Calculated properties

Q: What does DFT-PBEsol give for CdHo (space group Pm-3m, No. 221)?
A: The PBEsol (∂P/∂T)_V at 300 K is 2.25 MPa/K and the absolute value of the temperature derivative of pressure at constant volume and 300 K, calculated with PBEsol is 2.25 MPa/K.

Task: estimate the r2SCAN+rVV10 result for YNaCs2H6 (space group Fm-3m, No. 225).
Answer: density 3.31 g/cm³, energy above the lowest-energy combination of other phases 69 meV atom⁻¹ and crystal binding energy relative to isolated atoms 2.51 eV per atom

Q: What does DFT-r2SCAN give for Zr2MgSc (space group P3m1, No. 156)?
A: The density is 4.39 g/cm³, the crystal binding energy relative to isolated atoms is 4.22 eV per atom and the Fermi-level density of states is 0.631 per eV per atom.

Q: What does DFT-r2SCAN give for In2Ti4CN (space group P-3m1, No. 164)?
A: The magnetic moment is 0.00 μ_B/atom.